DFT (r2SCAN) predicts that ZrRh2Ag (space group P4/mmm) has a heat of formation of -0.54 eV/atom.
DFT-LDA predicts that Y2ZrIr3 (space group P-3m1) has a heat of formation of -0.80 eV/atom.
hybrid DFT (HSE06) gives Co2AuCu (space group No. 123) a heat of formation of -0.08 eV/atom.
DFT (PBEsol) gives sodium tetraselenoantimonate (Na3SbSe4) (space group No. 121) a heat of formation of -0.63 eV/atom.